DFT results

Lu8FeGe3O20 (P1) by hybrid DFT (HSE06) → calculated least direct gap 2.40 eV
AsNa3S3 (P213) by hybrid DFT (HSE06) → calculated least direct gap 3.51 eV, calculated band gap with spin-orbit coupling 3.41 eV
Nb2O15P4 (P21) by hybrid DFT (HSE06) → calculated least direct gap 5.34 eV
Ca3Ga2Sn3O12 (I41/acd) by hybrid DFT (HSE06) → calculated least direct gap 3.94 eV
LiO2Tl3 (P-1) by hybrid DFT (HSE06) → calculated least direct gap 1.39 eV
CuF6Sn (P-1) by hybrid DFT (HSE06) → calculated least direct gap 4.69 eV
CaCuSb (P63/mmc) by hybrid DFT (HSE06) → calculated least direct gap 1.20 eV, calculated band gap with spin-orbit coupling 0.10 eV
CdO5Se2 (C2/c) by hybrid DFT (HSE06) → calculated least direct gap 4.70 eV, calculated band gap with spin-orbit coupling 4.61 eV